Computed values

Crystal & Space group & Theory & Magnetic moment [μB per atom] \\
\hline
barium actinium gallium silicide Ba$_3$AcGaSi$_7$ & P$\bar{6}$m2 & r2SCAN & 0.00 \\
LuCl3 & C2/m & rev-vdW-DF2 & 0.00 \\